Al1 Au1 B7 Ru3 (space group Pm); DFT-PBEsol; density of states within about 0.4 eV of the Fermi level: 0.272 states/eV per atom
SrBi2SnO6 (space group R32); HSE06@PBE; computed smallest direct gap: 1.520 eV
layered perovskite Sr<sub>2</sub>MoO<sub>4</sub>, +4.5% shear strain between [001] and [100]; DFT-PBEsol; density of states within about 0.2 eV of the Fermi level: 0.355 states/eV per atom; energy relative to the unstrained cell: 5.318 meV/atom; shear stress: 2.730 GPa
Ge1 Hf1 N4 Si1 (space group Pm); MACE-MPA-0 (machine-learned potential); bulk modulus: 144 GPa